compound & space group & theory & wavelength of the dip in reflectivity [nm] & dip reflectivity R$_{dip}$ [%] \\
\hline
MgSc$_2$TaN$_4$ & P2/m & r²SCAN & 600 & 9 \\